Simulation summary

Formula  Symmetry  Theory  Remark  Maximum zone-center phonon frequency (no LO-TO splitting) [cm-1]
Ga2PAs  P3m1, No. 156  DFT-PBEsol  without LO-TO splitting  350
AlB2P2Sb  P3m1, No. 156  MACE-MPA-0 (machine-learned potential)  without LO-TO splitting  529
Pb2InPO6  P4/mmm, No. 123  MACE-MPA-0 (machine-learned potential)  without LO-TO splitting  1029
CuSbPCl  P3m1  PBE+D3(BJ)  without LO-TO splitting  321